DFT results

Q: What does HSE06+SOC give for SrCuScTe2S (Cmcm)?
A: The undoped a-axis Seebeck coefficient at 600 K is 63 μV K⁻¹, the undoped a-axis Seebeck coefficient at 900 K is 20 μV K⁻¹, the thermopower S (undoped, b direction, 600 K) is 63 μV K⁻¹, the thermopower S (undoped, b direction, 900 K) is 91 μV K⁻¹, the intrinsic c-axis thermopower at 600 K is -372 μV K⁻¹ and the intrinsic c-axis thermopower at 900 K is -309 μV K⁻¹.